When Li on Zn's site in ZnGaAsS (space group R3m) is calculated with DD-RSH-CAM, the transition level above valence band (0/-1) is 0.04 eV and the transition level below conduction band (0/-1) is 2.15 eV.